DFT results

At the DFT (r2SCAN) level, Ni on Si sites of the (113) twin boundary in the C54 polymorph of TiSi<sub>2</sub> (1.4 solute atoms nm⁻², cell setting with a shortest and c longest) (remark: not checked against measurements) shows a segregation energy from the same sort of site in bulk TiSi<sub>2</sub> (negative if bound) at the most stable site of -2.28 eV.